Computed values

When pyrite-type GeO2 is calculated with GW (G0W0@PBE), the computed band gap is 1.68 eV. As measured, GeO2 (rutile, P42/mnm) has an optical gap of 5.35 eV (direct-allowed transition). We ran HSE06@PBE on rhombohedral La3O6Y in R-3 ((0001) in-plane biaxial strain of -1%) and found that its computed band gap is 5.60 eV. When CuPt-ordered InGaSb2 in R3m (at 4 GPa) is calculated with PBE+D3(BJ), the computed band gap is 0.00 eV. Experiment gives Ga0.5In0.5Sb (alloy, F-43m) at ambient pressure a band gap of 0.43 eV. We ran DFT-HSE06 on Sr3Zr2SnO9 in P4/mmm (on the lattice of Sr3Ti2SnO9) and found that its computed band gap is 5.28 eV. When monoclinic O4SiZr in C2 (fixed GeSiO4 cell) is calculated with revPBE, the computed band gap is 5.30 eV. Experimentally, unstrained O4SiZr (amorphous) has a band gap of 6.0 eV. When trigonal GaSeTeTl in P-3m1 is calculated with LDA (VWN), the computed band gap is 0.00 eV. When a two-dimensional (2D) nanosheet of GeS is calculated with HSEsol, the computed band gap is 1.81 eV. We ran DFT-PBE on orthorhombic BrCsGeI2 in Pmmm and found that its computed band gap is 1.62 eV. We ran DFT-r2SCAN on a two-dimensional (2D) nanosheet of GeSe (uniaxially strained in-plane by +2%, normal to a shortest lattice vector, remaining dimensions unchanged) and found that its computed band gap is 1.13 eV. We ran PBEsol+D3 on SnZnHgTe3 in Imm2 and found that its computed band gap is 0.17 eV. We ran GW (G0W0@PBE) on rhombohedral BrClK2 in R-3m ((0001) in-plane biaxial strain of +0.5%) and found that its computed band gap is 7.29 eV. When trigonal AlAs2In5Sb4 in P3m1 is calculated with HSEsol, the computed band gap is 0.00 eV. We ran HSE06@PBE on ZrO2 in P42/nmc (+3.6% biaxial strain in the (001) plane) and found that its computed band gap is 5.34 eV. Measurements on unstrained ZrO2 (tetragonal, P42/nmc) find a band gap of 5.8 eV. When rhombohedral Cl2CsNa in R-3m ((0001) in-plane biaxial strain of -1.5%) is calculated with DFT (LDA), the computed band gap is 4.55 eV. When tetragonal BaCl2O2Zr in P4mm (pressure: 4 GPa) is calculated with DFT (LDA), the computed band gap is 1.78 eV. We ran DFT-PBE on orthorhombic CsCuO in Cmcm and found that its computed band gap is 1.09 eV.